DFT results

formula	space group	functional	result
Sc$_{3}$Zn$_{2}$	No. 123	r²SCAN	magnetic moment 0.22 μB per atom
CaLaNi$_{2}$P$_{2}$	No. 164	r²SCAN	ε$_{2}$^inter(3 eV) 8.0; ε$_{2}$^inter(5 eV) 6.2
Rh$_{3}$B	No. 63	r²SCAN	unscreened Drude plasma energy 4.91 eV; minimum unscreened ħω_p over polarizations 3.91 eV; localised surface plasmon Q factor (−ε$_{1}$/ε$_{2}$) for 633 nm light 0.49; solar absorptance of an opaque sample 28 %; T$_{lum}$ (film thickness 10 nm) 17 %; spectral width of the hyperbolic regime 0.00 eV
La6CoRh	R-3	r²SCAN	magnetic moment 0.00 μB per atom